Within LDA, La/Al co-doped SrTiO3 perovskite (1 La replacing Sr and 1 Al replacing Ti per 4 f.u.) (lowest arrangement found, (001) film clamped to the lattice of SrRuO3, space group P1, pseudocubic axes a ≤ b) (remark: the same calculation in r2SCAN+rVV10 missed its lab check; for one orientation of the dopants; the cell is polar, so this may be a frozen ferroelectric's response; r2SCAN+rVV10 missed a lab check of how strain shifts anatase's soft mode; omits the quantum motion that keeps real SrTiO3 non-polar) is found to have a soft-mode frequency (E ∥ c) of 284 1/cm.